Sr3Cr2O8 (#166), +1.5% axial strain in the [0001] direction; HSE06; theoretical band gap: 0.00 eV
Mg2RuH6 (#225), +1% axial strain in the [111] direction; rSCAN; theoretical band gap: 3.48 eV
NaInHfF6 (#149), +2% (10-10) biaxial strain; BLYP; theoretical band gap: 4.71 eV
Pd2NiGa (P4/mmm); PBEsol+DMFT; theoretical band gap: 0.00 eV
orthorhombic SiS2; RS-DDH (remark: doubtful: the result may owe much to the strain of another method's geometry); absorption edge at α = 10 μm⁻¹: 6.096 eV; reflectivity at 589 nm: 11.53 %; real part of the complex refractive index at 589 nm: 2.029; real part of the complex refractive index at 193 nm: 2.663; extinction coefficient k at 193 nm: 0.293
Fe3Al2Ga (P-3m1); LDA (remark: without LO-TO splitting); highest optical phonon frequency at Γ: 382 cm^-1
Ru4CoIr7 (#5), -3.6% axial strain in the [010] direction; OFR2; electronic density of states near the Fermi level (within about 0.4 eV): 0.982 states/eV per atom
δ-Al3Ni2 (#164), strained +1.5% in shear between [1-100] and [0001]; AM05; electronic density of states near the Fermi level (within about 0.2 eV): 0.260 states/eV per atom; strain energy Es: 0.866 meV per atom; shear stress σs: 1.411 GPa
V3MoC4 (#123); HSEsol; theoretical band gap: 0.00 eV
Co2PdSiO4 (#42), -3% (001) biaxial strain; MACE-MPA-0 (machine-learned potential); atomic volume: 12.0 Å^3/atom
ordered Sb2S0.5Se2.5 (#12); r2SCAN; electronic density of states near the Fermi level (within about 0.2 eV): 0.102 states/eV per atom
InAlO3 (#161), -0.5% (0001) biaxial strain; HSE06; theoretical band gap: 4.19 eV
ordered HfSe0.75Te1.25, atomically thin sheet, both in-plane lattice constants changed by +0.75%; r2SCAN; avg. NN distance rNN: 2.762 Å; out-of-plane distance between the outermost atoms: 3.611 Å; shortest bond length from Se to its first coordination sphere: 2.666 Å; largest Se–ligand distance in the first coordination shell: 2.681 Å
IrRh2CoAl4 (#166); LAK; electronic density of states near the Fermi level (within about 0.2 eV): 0.346 states/eV per atom
Sc2TaCo (#44), -1% (010) biaxial strain; PET-OMAD-S (machine-learned potential); strain energy Es: 2.499 meV per atom; average in-plane stress (tensile positive): -2.300 GPa
n-butane (C4H10), -2.4% (001) biaxial strain; r2SCAN+D3(BJ); strain energy Es: 0.600 meV per atom; average in-plane stress (tensile positive): -0.583 GPa
V8CrMo (#12); PBEsol; θD from the mean sound velocity: 358.7 K
MnVB6 (#8); HSE06; atomic volume: 7.6 Å^3/atom
C18H10Cl2O2S2 (P21/c); rVV10; hole conductivity effective mass (directional harmonic mean): 3.055 m0
antiperovskite Yb3AlC; PBEsol; wavenumber of the lowest-lying optical phonon at the Brillouin zone centre (negative if imaginary): 46.79 cm^-1; reflectivity at 589 nm: 44.54 %; real part of the complex refractive index at 589 nm: 1.505; extinction coefficient k at 589 nm: 2.140; real part of the complex refractive index at 193 nm: 0.721; extinction coefficient k at 193 nm: 1.335
Fe3As (P63/mmc), spins parallel; PBEsol; electronic density of states near the Fermi level (within about 0.2 eV): 0.981 states/eV per atom; electron spin polarization in an energy window around EF: -20.28 %; largest local magnetic moment (spin contribution): 2.016 μB
SrAuAs (#187), -1.2% (0001) biaxial strain; r2SCAN; atomic volume: 24.6 Å^3/atom
BaSbTe2F (#12); r2SCAN-L; theoretical band gap: 0.58 eV
Ni2AuAl4 (#166), constrained to the Ni2CuAl4 lattice; HSE06; electronic density of states near the Fermi level (within about 0.2 eV): 0.345 states/eV per atom
Sc2GaSb (Cmcm), -3.6% uniaxial strain along [001]; CHGNet 0.3.0 (machine-learned potential); strain energy Es: 2.136 meV per atom; uniaxial stress (+ tensile, − compressive): -0.826 GPa
ordered Sn0.4Ge0.6S0.2Se0.8 (#160); HSE06; atomic volume: 24.4 Å^3/atom
CTe2 (#60), pressure: 2 GPa; HSE06+D3; atomic volume: 29.4 Å^3/atom
TiN (#194), pressure: 1.5 GPa; SCAN; electronic density of states near the Fermi level (within about 0.2 eV): 0.412 states/eV per atom
Cu2MnGeS4 (I-42m), +2% biaxial strain in the (001) plane; SevenNet-0 (machine-learned potential); strain energy Es: 2.825 meV per atom; average in-plane stress (tensile positive): 1.186 GPa
ordered K0.5Na0.5AlGe (#99); PBEsol; elastic stiffness constant C44: 14.84 GPa; isotropic Poisson ratio (VRH): 0.347
Ba3AsClBr2 (P4/mmm); r2SCAN; atomic volume: 40.4 Å^3/atom
MgAgAlSe3 (Cm); LDA; hole conductivity effective mass (directional harmonic mean): 0.911 m0